First-principles data

Crystal & Space group & Theory & Result \\
\hline
Cu6As2O6SeS & R3 & r2SCAN & density 4.341 g/cm3; mean NN distance 1.828 Å; length of lattice vector a 7.703 Å; cell length c 16.49 Å; d_avg (Cu site to first-shell neighbours) 2.095 Å \\
Mg2Zn3S5 & I4/mmm & r2SCAN & density 4.007 g/cm3; mean NN distance 2.531 Å; length of lattice vector a 3.622 Å; cell length c 25.59 Å; avg. NN distance at the S site (6 neighbors) 2.561 Å \\